r2SCAN gives W substituting for Ga in beta-Ga<sub>2</sub>O<sub>3</sub> (space group C2/m) (Ga sublattice position coordinated by 6 O atoms, mean separation 2.00 Å, total spin magnetization 0 μB (charge state +3), 1 μB (charge state +2)) (remark: such barriers missed their lab check, and real ones can be far lower) a Marcus electron-capture barrier, q = +3 of 0.14 eV. DD-r2SCAN gives Rh in an interstitial position in 4H-SiC (space group P6<sub>3</sub>mc) (total magnetization (μB): 2 for q = +1, 1 for q = 0, metastable minimum for q = 0) (remark: the spin is unsure; the carrier changes its orbital on the way; one vibration describes it poorly; such barriers missed their lab check, and real ones can be far lower) a Marcus electron-capture barrier, q = +1 of 0.17 eV. r2SCAN gives Ir on Hf's site in monoclinic HfO2 (space group P21/c) (net spin 0 μB at charge -5 and 1 μB at charge -6, in a metastable form at charge -5) (remark: the same atoms are lower as another defect; an unsure charge correction; one charge would lose its carrier to a band; from an extrapolated curve; such barriers missed their lab check, and real ones can be far lower) a Marcus electron-capture barrier, q = -5 of 0.44 eV. DD-r2SCAN gives In on Si's site in diamond cubic Si (space group Fd-3m) (net spin 1 μB at charge 0 and 0 μB at charge -1) (remark: depends on the cell's size; such barriers missed their lab check, and real ones can be far lower) a hole capture barrier from Marcus theory (initial charge state -1) of 0.12 eV. HSE06 gives C in an interstitial position in AlN (net magnetization 0 μB (q = +4), 1 μB (q = +3)) (remark: one charge is never the lowest (negative U); the same atoms are lower as another defect; an unsure charge correction; other motions may carry the capture; such barriers missed their lab check, and real ones can be far lower) a Marcus electron-capture barrier, q = +4 of 1.69 eV. r2SCAN predicts that B substituting for Ga in GaN (net magnetization 1 μB (q = +1), 0 μB (q = 0)) (remark: one charge would lose its carrier to a band; from an extrapolated curve; such barriers missed their lab check, and real ones can be far lower) has a Marcus electron-capture barrier, q = +1 of 0.67 eV, a classical hole capture barrier at charge 0 from the configuration coordinate diagram of 0.61 eV and a hole capture barrier from Marcus theory (initial charge state 0) of 0.51 eV. HSE06 gives P substituting for N in β-Si<sub>3</sub>N<sub>4</sub> (N sublattice position coordinated by 3 Si atoms, mean separation 1.73 Å, total spin magnetization 0 μB (charge state +2), 1 μB (charge state +1)) (remark: one charge is never the lowest (negative U); such barriers missed their lab check, and real ones can be far lower) a Marcus electron-capture barrier, q = +2 of 0.70 eV, a classical hole capture barrier at charge +1 from the configuration coordinate diagram of 0.00 eV and a hole capture barrier from Marcus theory (initial charge state +1) of 0.00 eV. HSE06 gives the Ga vacancy in InGaZnO<sub>4</sub> (space group P2/m) (ordered cations, spin moment of 0 μB in the -1 charge state and 1 μB in the -2 charge state, with the -1 state in a metastable geometry) (remark: one charge is never the lowest (negative U); the same atoms are lower as another defect; a lower electronic state was found; other motions may carry the capture; the carrier changes its orbital on the way; such barriers missed their lab check, and real ones can be far lower) a Marcus electron-capture barrier, q = -1 of 1.58 eV. DD-r2SCAN predicts that a substitutional Au dopant in Ge (net magnetization 0 μB (q = +1), 1 μB (q = 0)) (remark: the spin is unsure; other motions may carry the capture; the carrier changes its orbital on the way; depends on the cell's size; such barriers missed their lab check, and real ones can be far lower) has a Marcus electron-capture barrier, q = +1 of 2.43 eV. HISS predicts that interstitial F in monoclinic ZrO2 (space group P21/c) (net spin 1 μB at charge 0 and 0 μB at charge -1, in a metastable form at charge 0) (remark: the host also self-traps holes; such barriers missed their lab check, and real ones can be far lower) has a hole capture barrier from Marcus theory (initial charge state -1) of 0.00 eV. DD-r2SCAN gives Os substituting for Si in α-quartz SiO<sub>2</sub> (total magnetization (μB): 0 for q = 0, 1 for q = -1, metastable minimum for q = -1) (remark: the spin is unsure; a lower electronic state was found; a real capture probably passes through an excited state; such barriers missed their lab check, and real ones can be far lower) a Marcus electron-capture barrier, q = 0 of 0.44 eV and a hole capture barrier from Marcus theory (initial charge state -1) of 2.49 eV. r2SCAN predicts that Cd substituting for Si in zinc-blende SiGe (ordered alloy, total magnetic moment 2 μB for q = 0 and 1 μB for q = -1) (remark: the spin is unsure; less sure for a partly filled level; the carrier changes its orbital on the way; such barriers missed their lab check, and real ones can be far lower) has a Marcus electron-capture barrier, q = 0 of 1.76 eV and a hole capture barrier from Marcus theory (initial charge state -1) of 0.21 eV. DD-r2SCAN predicts that Pt on Ga's site in zinc-blende GaAs (space group F-43m) (net spin 1 μB at charge 0 and 0 μB at charge -1) (remark: the spin is unsure; a lower electronic state was found; such barriers missed their lab check, and real ones can be far lower) has a Marcus electron-capture barrier, q = 0 of 0.29 eV and a hole capture barrier from Marcus theory (initial charge state -1) of 0.53 eV.